| compound | symmetry | case | method | remark | result |
|---|---|---|---|---|---|
| AlB3N3As | Pm | neutral N vacancy (site 2 of 3), 32-atom cell | DFT-r2SCAN | - | average DOS within approximately ±0.4 eV of the Fermi level 0.089 states/eV per atom |
| Ta3Mo3CN3 | No. 99 | W substitutional on Mo (next to 2 N), substituted fraction x = 1/12 | DFT-HSE06 | - | average DOS within approximately ±0.4 eV of the Fermi level 0.300 states/eV per atom |
| Ca2MnIr4P3 | No. 115 | Cu substitutional on Ir (site 2 of 3), 12.5% Cu doping | DFT-PBEsol | not the ground state | average DOS within approximately ±0.4 eV of the Fermi level 0.503 states/eV per atom; spin polarization around the Fermi energy -1.75 %; M_tot per cell 2.653 μB; maximum atom-resolved spin moment 1.540 μB |
| Ca2In8Ga | No. 65 | Sn substitutional on In (site 3 of 3), substituted fraction x = 1/24 | DFT-r2SCAN | - | average DOS within approximately ±0.4 eV of the Fermi level 0.419 states/eV per atom |